When Zr4Cu metallic glass is calculated with r2SCAN (remark: a learned potential made the glass; this method failed its lab check), the κ_tot at 600 K is 10.2 W/mK.